First-principles data

Ba₅Bi₆O₁₈ (P321, trigonal)
functional: DFT (r2SCAN)
optical transmission window width above the lowest-energy plasmon: 0.50 eV
hyperbolic window width ΔE: 0.00 eV
CIELAB chroma: 15
CIE L*: 36
CIE a*: -9
CIELAB yellow-blue coordinate b*: -12

divanadium nitride (V₂N) (P4₂/mnm, tetragonal)
functional: r2SCAN, for the best-conducting or the mean polarisation
remark: above a zero of ε1 at 0.89 eV that is too damped to count
first plasmon energy Ep (best-conducting or mean polarisation): 13.90 eV